{"compound": "LaFeGaAl2", "space_group": "P4/mmm", "method": "r2SCAN with spin–orbit coupling", "MAE per unit volume [MJ/m³]": 0.088, "magnetocrystalline anisotropy (MCA) [meV per magnetic atom]": 0.053}
{"compound": "Ti2FeCoSb2", "space_group": "P-4m2", "method": "r2SCAN with spin–orbit coupling", "MAE per unit volume [MJ/m³]": 0.17, "magnetocrystalline anisotropy (MCA) [meV per magnetic atom]": 0.11}
{"compound": "CaZrMn4Si4", "space_group": "P4/mmm", "method": "r2SCAN with spin–orbit coupling", "MAE per unit volume [MJ/m³]": 1.08, "magnetocrystalline anisotropy (MCA) [meV per magnetic atom]": 0.26}
{"compound": "Na2MnF4", "space_group": "Pbam", "method": "r2SCAN with spin–orbit coupling", "MAE per unit volume [MJ/m³]": 0.18, "magnetocrystalline anisotropy (MCA) [meV per magnetic atom]": 0.099}
{"compound": "CoAuSb2", "space_group": "P-3m1", "method": "r2SCAN with spin–orbit coupling", "MAE per unit volume [MJ/m³]": -0.11, "magnetocrystalline anisotropy (MCA) [meV per magnetic atom]": -0.053}
{"compound": "TiMn6Al5", "space_group": "Immm", "method": "r2SCAN with spin–orbit coupling", "MAE per unit volume [MJ/m³]": 0.085, "magnetocrystalline anisotropy (MCA) [meV per magnetic atom]": 0.015, "anisotropy field B_a [T]": 0.17, "magnetic hardness parameter": 0.26, "upper limit of the energy product [kJ/m³]": 147}
{"compound": "MnNi12Si3", "space_group": "P4/mmm", "method": "r2SCAN with spin–orbit coupling", "MAE per unit volume [MJ/m³]": 0.078, "magnetocrystalline anisotropy (MCA) [meV per magnetic atom]": 0.042}
{"compound": "MnGaF5·2H2O", "space_group": "Imma", "method": "r2SCAN with spin–orbit coupling", "MAE per unit volume [MJ/m³]": 0.017, "magnetocrystalline anisotropy (MCA) [meV per magnetic atom]": 0.014}
{"compound": "Ta2CrB6", "space_group": "P6/mmm", "method": "r2SCAN with spin–orbit coupling", "MAE per unit volume [MJ/m³]": -0.38, "magnetocrystalline anisotropy (MCA) [meV per magnetic atom]": -0.19}
{"compound": "Sc2Ti3Co2", "space_group": "C2/m", "method": "r2SCAN with spin–orbit coupling", "MAE per unit volume [MJ/m³]": 0.056, "magnetocrystalline anisotropy (MCA) [meV per magnetic atom]": 0.021}
{"compound": "Fe2Co", "space_group": "P-3m1", "method": "r2SCAN with spin–orbit coupling", "MAE per unit volume [MJ/m³]": 0.15, "magnetocrystalline anisotropy (MCA) [meV per magnetic atom]": 0.011, "anisotropy field B_a [T]": 0.15, "upper limit of the energy product [kJ/m³]": 281}
{"compound": "Zr2Fe3Ir", "space_group": "R-3m", "method": "r2SCAN with spin–orbit coupling", "MAE per unit volume [MJ/m³]": -0.83, "magnetocrystalline anisotropy (MCA) [meV per magnetic atom]": -0.16}
{"compound": "Ti2CoNiIr2Ga2", "space_group": "P-4m2", "method": "r2SCAN with spin–orbit coupling", "MAE per unit volume [MJ/m³]": -0.44, "magnetocrystalline anisotropy (MCA) [meV per magnetic atom]": -0.30}
{"compound": "FeAuSn2", "space_group": "P-3m1", "method": "r2SCAN with spin–orbit coupling", "MAE per unit volume [MJ/m³]": 0.14, "magnetocrystalline anisotropy (MCA) [meV per magnetic atom]": 0.071}
{"compound": "Nb2NiPt9", "space_group": "P4/mmm", "method": "r2SCAN with spin–orbit coupling", "MAE per unit volume [MJ/m³]": 0.15, "magnetocrystalline anisotropy (MCA) [meV per magnetic atom]": 0.17}
{"compound": "PbVO(PO4)", "space_group": "P-1", "method": "r2SCAN with spin–orbit coupling", "MAE per unit volume [MJ/m³]": 0.093, "magnetocrystalline anisotropy (MCA) [meV per magnetic atom]": 0.060}
{"compound": "V5Cr4Zn", "space_group": "P4/mmm", "method": "r2SCAN with spin–orbit coupling", "MAE per unit volume [MJ/m³]": -0.0030, "magnetocrystalline anisotropy (MCA) [meV per magnetic atom]": -0.0003}
{"compound": "TaCo2Ru", "space_group": "P4/mmm", "method": "r2SCAN with spin–orbit coupling", "MAE per unit volume [MJ/m³]": 0.079, "magnetocrystalline anisotropy (MCA) [meV per magnetic atom]": 0.013}
{"compound": "Mn2PtAuSb2", "space_group": "R3m", "method": "r2SCAN with spin–orbit coupling", "MAE per unit volume [MJ/m³]": 0.23, "magnetocrystalline anisotropy (MCA) [meV per magnetic atom]": 0.090, "anisotropy field B_a [T]": 0.69, "magnetic hardness parameter": 0.64, "upper limit of the energy product [kJ/m³]": 140}
{"compound": "Ti5NbCo4", "space_group": "P4/mmm", "method": "r2SCAN with spin–orbit coupling", "MAE per unit volume [MJ/m³]": -0.019, "magnetocrystalline anisotropy (MCA) [meV per magnetic atom]": -0.0041}
{"compound": "ScCr2GeS6", "space_group": "R3", "method": "r2SCAN with spin–orbit coupling", "MAE per unit volume [MJ/m³]": -0.0027, "magnetocrystalline anisotropy (MCA) [meV per magnetic atom]": -0.0016}
{"compound": "VNi9Al2", "space_group": "P4/mmm", "method": "r2SCAN with spin–orbit coupling", "MAE per unit volume [MJ/m³]": 0.0088, "magnetocrystalline anisotropy (MCA) [meV per magnetic atom]": 0.0014}
{"compound": "Y2CoSi", "space_group": "Amm2", "method": "r2SCAN with spin–orbit coupling", "MAE per unit volume [MJ/m³]": 0.29, "magnetocrystalline anisotropy (MCA) [meV per magnetic atom]": 0.16}
{"compound": "NiCu3", "space_group": "P-6m2", "method": "r2SCAN with spin–orbit coupling", "MAE per unit volume [MJ/m³]": -0.0080, "magnetocrystalline anisotropy (MCA) [meV per magnetic atom]": -0.0022}